Computed values

Compound, Symmetry, Case, Method, Remark, Electron effective mass [electron masses]
SrSbO2Br, P21/m, -, PBEsol, -, 0.89
ordered Sr0.5Ca0.5GeO3, Pmma, 2:2 superlattice, AM05, -, 0.17
Sc2SeSF2, P21/m, 4:4 superlattice, HISS+SOC, -, 0.44
RbTlF2, Amm2, 1 + 1 superlattice, LDA, -, 0.42
SnSeS, P3m1, 4:4 superlattice, r²SCAN+D3(BJ), -, 0.35
ordered AlGaSe1.5S0.5Te, Pm, 2:2 superlattice, r2SCAN, -, 0.46
Ba2GaNbO6, Fm-3m, -, PBEsol, doubtful, 1.58
AlGaTe3, Imm2, 1:1 superlattice, SOGGA, -, 0.29